Calculated properties

reaction Ru(acac)(CO)2* → Ru(acac)(CO)* + CO* on Ru(10-15), acac: acetylacetonate; rev-vdW-DF2 (remark: this method puts whole depositions too far uphill); reaction energy (each species adsorbed separately) -0.59 eV
Mo(110) (clean surface), reaction HexSH → C6H13S* + H* (by S-H scission; HexSH = hexanethiol), 1.12 nm² cell; rev-vdW-DF2//r2SCAN+rVV10 (remark: not checked against measurements); reaction energy (from the separated reactants to the adsorbed products) -3.65 eV